{"compound": "(001) TiAlTe surface", "space_group": "P4/nmm", "method": "r2SCAN+rVV10", "work function Φ [eV]": 4.66}
{"compound": "(112) In3Mg2LiNa2 surface", "space_group": "P-4m2", "method": "r2SCAN", "work function Φ [eV]": 3.27}